{"compound": "K2MgSnS4", "space_group": "I-42m", "system": "on the lattice of K2MgGeS4", "method": "DD-PBE0", "calculated bandgap energy [eV]": 4.41}
{"compound": "Cu₂Pt₃", "space_group": "#164", "method": "PET-OMAD-S (machine-learned potential)", "lowest optical phonon frequency at Γ (imaginary shown as negative) [cm⁻¹]": 80.41}
{"compound": "Ni₂Ga₂Sn", "space_group": "#164", "method": "HSE06", "lowest optical phonon frequency at Γ (imaginary shown as negative) [cm⁻¹]": 95.66}
{"compound": "AlVO4", "space_group": "C2/m", "method": "r2SCAN+D3(BJ)", "remark": "doubtful", "electron effective mass m* [m₀]": 2.98}